First-principles data

According to HSE06, AuInS2 [P42/m] has a conduction-band effective mass of 1.24 m_0.